Calculated properties

When MgZnO2 (space group P3m1) (P3m1 order with 38% unlike pairs) is calculated with HSE06@PBE, the calculated band gap is 3.3 eV. In the lab, Mg0.5Zn0.5O (alloy) shows a band gap of 4.5 eV (film, metastable solid solution).
We ran LDA on an atomically thin sheet of TaInPCl (-1.5% biaxial strain in its plane) (remark: doubtful) and found that its work function is 4.3 eV.